DFT results

Compound & Symmetry & System & Theory & Remark & Result \\
\hline
CsInW2O8 & P-3m1 & -2% biaxial strain in the (10-10) plane & PBEsol & - & static dielectric constant 6 \\
Al2Ti & P63/mmc, No. 194 & on the lattice of ScAl2 & r2SCAN & doubtful & resistivity from phonons at 300 K (in the basal plane) 58.19 μΩ cm; resistivity from phonons at 300 K (along c) 37.73 μΩ cm; electron-phonon coupling constant λ 0.173; electrons' mean free path at 300 K 9.622 nm \\
GaAu2AgBa & I-4m2, No. 119 & - & r2SCAN+D3(BJ)-ATM+SOC & - & formation energy -0.5 eV/atom \\
AuRbSe & Cmcm, No. 63 & on the lattice of CsAuSe & HSE06@PBE & - & calculated band gap 2.6 eV \\
Cu2HgIn2Se4S & Cm & - & PBEsol & - & transverse speed of sound in a polycrystal 1.842 km/s; elastic Debye temperature 213.0 K \\
Al2Ga2N2PAs & Fmm2 & - & PBEsol & - & volume 16 Å³/atom \\
Cu2SnGeO6 & Pmm2 & - & LDA & not the ground state; doubtful: it includes the strain energy of another functional's geometry & energy of mixing from CuGeO3 and CuSnO3 in the Pmma structure 51.61 meV/atom \\
In4Co & I4/mmm, No. 139 & - & PBEsol & - & density 7.723 g/cm³; mean distance to the nearest neighbour 2.639 Å; lattice constant a 4.310 Å; lattice constant c 11.99 Å; mean distance from the In site to its 9 nearest neighbours 3.079 Å \\
Zr3Te5Se & R3, No. 146 & - & vdW-DF-cx & - & volume 28 Å³/atom \\
ordered AgSi0.5Sn0.5 & P4/mmm, No. 123 & on the lattice of Ag2GaSn & SCAN+rVV10 & doubtful & mean Fermi velocity 11.26 10⁵ m/s \\
GaScYN3 & P3m1, No. 156 & - & LDA & - & calculated smallest direct gap 1.641 eV \\
Ba3SrNb2O9 & P-3m1 & -4.5% biaxial strain in the (10-10) plane, other dimensions held & HSE06 & - & mean distance to the nearest neighbour 2.127 Å; shortest distance from O to its first shell of neighbours 1.862 Å; longest distance from O to its first shell of neighbours 2.095 Å \\
As2SSe2 & R-3m, No. 166 & +3% biaxial strain in the (0001) plane, other dimensions held & r2SCAN+D3(BJ) & without LO-TO splitting & highest zone-center phonon 254 cm-1 \\
Cd4ZnTe5 & R3m & - & Stillinger-Weber (force field) & - & volume 33 Å³/atom \\
Al2Ga2N3As & P3m1 & - & SCAN+rVV10 & doubtful: the cell isn't fully relaxed & formation energy -0.6 eV/atom \\
Pt6Co2FeHf3 & C2/m, No. 12 & - & HSE06 & - & density of states within about 0.4 eV of the Fermi level 0.323 states/eV per atom; spin polarisation near the Fermi level 2.03 %; largest spin moment on one atom 3.174 μB \\
kesterite Cu2ZnSnSe4 & I-4 & +1% biaxial strain in the (100) plane & r2SCAN & - & energy relative to the unstrained cell 1.038 meV/atom; mean in-plane stress, positive in tension 0.714 GPa \\
Ta2BaK2O7 & I4/mmm, No. 139 & at 8 GPa & PBEsol & - & lowest optical phonon at the zone centre (negative if imaginary) 72.83 cm⁻¹ \\
Lu4NO3 & Pm-3m, No. 221 & - & SevenNet-0 (machine-learned potential) & - & formation energy -2.6 eV/atom \\
ZnPd3Al2 & P4/mmm, No. 123 & - & r2SCAN & - & density of states within about 0.2 eV of the Fermi level 0.317 states/eV per atom \\
AlAsTe2 & R3m, No. 160 & on the lattice of TlAsTe2 & LAK & - & density of states within about 0.2 eV of the Fermi level 0.166 states/eV per atom; mean Fermi velocity 4.884 10⁵ m/s \\
CuZn2Pd5 & I4/mmm, No. 139 & - & PBEsol & - & lowest optical phonon at the zone centre (negative if imaginary) 37.72 cm⁻¹; resistivity from phonons at 300 K (in the basal plane) 9.892 μΩ cm; resistivity from phonons at 300 K (along c) 9.075 μΩ cm; electron-phonon coupling constant λ 0.163; electrons' mean free path at 300 K 17.80 nm \\
ordered Mg0.4Cd0.6O & I4/mmm, No. 139 & - & HSE06 & - & calculated smallest direct gap 2.971 eV \\
SnZr2Mg & P4/mmm, No. 123 & - & LDA & - & lowest optical phonon at the zone centre (negative if imaginary) 137.3 cm⁻¹ \\